PBEsol gives Cu2CdGeS2Te2 (space group Fmm2) a frequency of the lowest Γ-point optical mode (negative values denote imaginary frequencies) of 42.55 cm⁻¹, a directionally averaged lattice thermal conductivity κL at room temperature of 2.948 W/m-K and an average lattice thermal conductivity of the isotopically pure crystal at room temperature of 2.979 W/m-K.

LDA gives Li2H4O2BrI (space group Pmm2) (under uniaxial strain of +1% in the [001] direction) (remark: without LO-TO splitting) a highest Γ-point phonon frequency of 3317 cm⁻¹.

PBEsol gives W2RuNi intermetallic (space group P4/mmm) a frequency of the lowest Γ-point optical mode (negative values denote imaginary frequencies) of 111.7 cm⁻¹, a phonon-limited in-plane resistivity ρab at room temperature of 13.12 μΩ·cm, a phonon-limited resistivity along the c axis at room temperature of 14.02 μΩ·cm, a λep of 0.423 and a mean free path le of conduction electrons at room temperature of 7.728 nm.

PBEsol predicts that Zn2SSe (space group P-4m2) (remark: doubtful: two programs disagree under PBEsol) has a c-axis lattice thermal conductivity at room temperature of 17.07 W/m-K.

PBEsol predicts that BaSrPtZn intermetallic (space group R3m) has a C33 of 23.89 GPa, a C44 of 5.02 GPa, an unscreened plasma energy averaged over polarisation directions of 2.456 eV, an in-plane Drude plasma frequency of 2.463 eV, a bare c-axis plasma frequency ωp,c of 2.441 eV and a ρ × λ (directional average) of 37.99 10⁻¹⁶ Ω m².

HSE06 predicts that IrO3 (space group P6322) has a mean density of states in a window of roughly ±0.2 eV centred on EF of 0.466 states/eV per atom.

PBEsol predicts that WRh intermetallic (space group Pmma) has an electron-phonon resistivity at 300 K of 11 μΩ·cm.

r2SCAN+D3(BJ) gives KRbAl2Te4 (potassium rubidium aluminum telluride) (space group P2/m) a frequency of the lowest Γ-point optical mode (negative values denote imaginary frequencies) of 45.76 cm⁻¹, an average high-frequency dielectric constant of 4.863 and a directionally averaged long-wavelength refractive index of 2.205.

PET-OMat-S (machine-learned potential) gives NbMoAs2 (niobium molybdenum arsenide) (space group P3m1) a bulk modulus K of 163 GPa.

r2SCAN predicts that CsVOBr3Cl (space group P1) has an E_f of -1.7 eV atom⁻¹.

PBEsol gives KCaBiI6 (potassium calcium bismuth iodide) (space group P312) (biaxial ε∥ = +0.8%, (0001) plane) a calculated band gap Eg of 2.8 eV.

PBEsol predicts that BeBiO3 (beryllium bismuth oxide) (space group R3) has a hole effective mass (harmonic mean over directions) of 2.112 m₀, a C11 of 189.9 GPa, a C12 of 75.09 GPa, a C13 of -5.05 GPa and a C33 of 26.14 GPa.

HSE06 predicts that BiGaO2S (space group P4mm) has a calculated Eg (direct) of 3.438 eV.

HISS predicts that InGa3As2P2 (space group Amm2) has a calculated band gap Eg of 1.6 eV.

HISS gives VW intermetallic (space group P21/m) a mean density of states in a window of roughly ±0.2 eV centred on EF of 0.610 states/eV per atom, a mean Fermi velocity ⟨vF⟩ of 5.626 10⁵ m/s and a relative energy E_rel (reference: Cmmm structure) of 7.71 meV/atom.

LDA (VWN) predicts that Mo2Pd5Ir intermetallic (space group Amm2) ([100]–[001] shear strain: +2.25%) has a mean density of states in a window of roughly ±0.2 eV centred on EF of 0.800 states/eV per atom.

HSE06+D3(BJ) predicts that ZrTiSe4Br4 (space group C2) has a CBM effective mass of 0.89 m₀.

PBEsol gives AlGa3Sb2As2 (space group P3m1) (at a pressure of 4 GPa) a V/N of 24 Å³/atom.

PBEsol gives YGa6AlN8 (space group P-42m) an elastic Debye temperature θD of 534.3 K.

PBEsol gives YZr2N3 (yttrium zirconium nitride) (space group I4/mmm) (biaxial ε∥ = +0.5%, (001) plane) (remark: without LO-TO splitting) a highest Γ-point phonon frequency of 515 cm⁻¹.

r2SCAN+D3(BJ) predicts that GaVO4 (gallium vanadium oxide) (space group I41/a) (remark: doubtful: it relaxed to a cell whose proportions differ from the given one's by over 8%) has a frequency of the lowest Γ-point optical mode (negative values denote imaginary frequencies) of 76.42 cm⁻¹, an average high-frequency dielectric constant of 4.414, a directionally averaged long-wavelength refractive index of 2.101 and a birefringence n∥ − n⊥ relative to the optic axis of -0.309.

r2SCAN predicts that Pd5Cu intermetallic (space group P4/mmm) has a mean density of states in a window of roughly ±0.2 eV centred on EF of 1.695 states/eV per atom.

PBEsol gives SnHfO3 (tin hafnium oxide) (space group R3m) a bulk modulus K of 134 GPa.

HSE12 gives Zr2TeSe (space group Imma) a calculated band gap Eg of 0.0 eV.